DFT results

According to vdW-DF2, SiHMe3 adsorbed on Ir(111), with a quarter layer of O in fcc hollows (2×2) (coverage 0.98 per nm², reacted: split into SiC3H9 (on O) and H (on O), 1 Si-H bond opened) (remark: not checked against measurements; other products may be lower) has a reactive adsorption energy E_ads vs. gas-phase adsorbate (more negative = stronger binding) of -1.85 eV.
At the RPBE//rev-vdW-DF2 level, scission of surface-bound Pt(CH2CHCH2)(CH2CCH2) into surface-bound Pt(CH2CHCH2) and CH2CCH2 on Pt(111) (remark: the saddle has no imaginary mode on a rigid slab) shows an activation energy from the adsorbed reactant of 0.40 eV.
At the rev-vdW-DF2 level, F(ads) on H-precovered Co(0001) (fcc-site H, θ_H = 1 ML) (1.19 adsorbates per nm²) (remark: not checked against measurements; at best metastable, as a reacted form is lower in r2SCAN+rVV10) shows an adsorbate binding energy E_b (more negative = stronger binding) of -3.21 eV and an adsorption energy relative to ½ F2 of -2.03 eV.
According to r2SCAN+rVV10, Ca/Ti co-substituted AlN in the layered hexagonal phase, kept flat, with cation-site fractions of 16.7% and 16.7%, respectively (stress-free, Al32Ca8Ti8N48 SQS supercell, one configuration) (remark: not checked against measurements) has a lattice constant a of 3.430 angstrom and a c-axis lattice parameter of 4.313 angstrom.
According to PBE0-D3(BJ) on r2SCAN+rVV10 geometries, the reaction Si-N + H2O → Si-OH + H-N of one molecule with one Si-N bond in amorphous SiOCN (hydrogen content 11 at.%, cell composition Si40O40N18C10H14) (for one 1.75 Å Si–N linkage singled out for a low-lying reaction product, its attacked Si joined to 2 O and 2 N and its outgoing N bridging 3 Si at 125° and 126° to the linkage) (remark: the glass is a bond-switching model) has a theoretical supercell bandgap at the Γ point prior to insertion of the molecule of 6.04 eV, a theoretical E_g(Γ) of the cell in the reactant complex of 6.07 eV, a theoretical supercell bandgap at the Γ point in the transition state of 6.15 eV and a theoretical band gap E_g of the simulation cell (Γ point, product) of 6.00 eV.
According to harmonic transition-state theory on RPBE//rev-vdW-DF2, the reaction SiH3SiH* → SiH3* + SiH* on Ni-terminated δ-Ni2Si(100) (axes b < a < c) has a log10 of the forward rate constant in s⁻¹ at 200 °C of 9.7, a log10 of the forward rate constant in s⁻¹ at 300 °C of 10.2, a log10 of the forward rate constant in s⁻¹ at 400 °C of 10.5 and a log10 of the backward rate constant in site⁻¹ s⁻¹ at 300 °C and unit coverages of 7.0.
According to rev-vdW-DF2, the reaction Hf(N(CH3)2)(NH)* → Hf(N(CH3)2)* + NH* on Hf/N-terminated HfN(100) (remark: this method missed its lab check; the program warned about an electronic state) has an activation energy from the adsorbed reactant of 2.38 eV.
At the ωB97M-V//ωB97X-D3(BJ) level, the gas-phase dissociation SiH2(nBu)⁻ → SiH2⁻ + nBu (remark: not checked against measurements) shows a ΔE of dissociation at 0 K of 2.85 eV.
At the transition-state theory on rev-vdW-DF2//r2SCAN+rVV10 level, (cyclopentadienyl)tris(dimethylamido)hafnium adsorbed on a full inhibitor layer of butyltrihydroxysilane (bound by Si(nBu)(OH)3 + H* → SiC4H11O2* + H2O; 2.8 per nm²) on amorphous SiO2 with 4.1 OH/nm² (in-plane cell area 1.45 nm², pressure of the gas 10 Pa) (remark: not checked against measurements; one patch of a glass that a learned potential made; the slab has a lower form; with estimated vibrations) shows a log10 of the fractional coverage of physisorbed or chemisorbed intact molecules in equilibrium with the gas at 250 °C, not counting reactions of -7.7.
According to PBE0-D3(BJ)//ωB97X-D3(BJ), the gas-phase dissociative electron attachment e⁻ + Rh(iPr-amd)(CO) → Rh(CO)⁻ + iPr-amd (iPr-amd: N,N'-diisopropylacetamidinato) (remark: not checked against measurements) has a thermodynamic threshold (T = 0 K) of 2.05 eV.
According to r2SCAN+rVV10//rev-vdW-DF2, CH4 adsorbed on Ru(0001) precovered with 5.9 I per nm² (1.02 nm² cell) (remark: the same calculation in rev-vdW-DF2 missed its lab check on clean surfaces) has an adsorption energy ΔE_ads (exothermic negative) of -0.27 eV and a ΔE_ads relative to the clean surface (positive = weaker adsorption) of -0.09 eV.
According to HSE06 ΔSCF on r2SCAN geometries, the O atom (of those within 4 Å) whose 1s level changes most at an O vacancy (charge +2) in amorphous InGaZnO4 (cooled at 3 K/ps) (remark: not checked against measurements; a learned potential made the glass; without the cell's charged background, about 0.2 eV higher per unit of positive charge; some sites aren't minima in HSE06; some sites include a lasting rearrangement of the glass) has an average O 1s binding energy shift of 28 sites with respect to the O average in the defect-free film of 0.38 eV, a ΔBE(O 1s) relative to the O mean in the defect-free film (min of 28 sites) of -0.39 eV, an O 1s chemical shift with respect to the average O 1s binding energy in the defect-free film, highest of 28 sites of 1.16 eV, a chemical shift of the O 1s binding energy with respect to its average in the defect-free film, averaged over the 3 O atoms bound to 2 In and 2 Ga of 0.50 eV, an average O 1s binding energy shift of the 3 O atoms coordinated by 2 In, 1 Ga and 1 Zn, with respect to the O average in the defect-free film of 0.30 eV and an average O 1s binding energy shift of the 3 O atoms coordinated by 1 In, 2 Ga and 1 Zn, with respect to the O average in the defect-free film of 0.78 eV.
At the DFT (r2SCAN) level, chlorine substituting for oxygen in amorphous gallium zinc oxide with Ga:Zn = 1:5 (at the oxygen site with four zinc nearest neighbours at 1.90, 1.95, 1.99 and 2.06 Å prior to defect formation) (remark: a learned potential made the glass; not checked against measurements; one site in one model) shows a V_O filling energy per ½Cl2 (charge 0 vacant, +1 occupied, ε_F at the CBM, negative if energy is released) of -2.46 eV and a V_O filling energy per ½Cl2 (charge +2 vacant, +1 occupied, ε_F at the CBM, negative if energy is released) of -2.51 eV.
At the scalar-relativistic ωB97M-V level, an isolated pair of neutral Ar atoms (lowest electronic state found, relative to the separate atoms) (remark: the same calculation in r2SCAN missed its lab check on noble gases' repulsion below 80 eV) shows a V(r = 1 Å) of 95.45 eV, a V(r = 1.1 Å) of 65.17 eV, a V(r = 1.2 Å) of 46.93 eV, a V(r = 1.3 Å) of 36.13 eV, a V(r = 1.4 Å) of 27.97 eV and a V(r = 1.5 Å) of 21.11 eV.
At the transition-state theory on r2SCAN+rVV10 level, the reaction Hf(NMe2)4 → C8H23HfN4* + H* (by C-H scission; Hf(NMe2)4 = tetrakis(dimethylamido)hafnium) at a full inhibitor layer of hexafluoroacetylacetone (enol) (bound by Hhfac → C5HO2F6* + ½ H2; 2.0 per nm²) on bare (110) face of tungsten (in-plane cell area 1.48 nm², pressure of the gas 10 Pa) (remark: not checked against measurements; a product has no bond to the surface, and might desorb; the inhibitors move aside, over an unknown barrier; with estimated vibrations) shows a log10(k_rev/s⁻¹) at 250 °C of 4.1.
According to DLPNO-CCSD(T)/CBS//B3LYP-D4 plus ωB97M-V/SMD solvation, the aqueous-phase reaction between H3PO4 and SiH(OH)(SiH3)2 giving P(O)(OH)2(OSiH(SiH3)2) and H2O (solutes in molecular (undissociated) form, 1 M in pure water, implicit solvation only) (remark: checked against only a few measurements) has a change in Gibbs energy on reaction at 25 °C of 0.4 kJ mol⁻¹.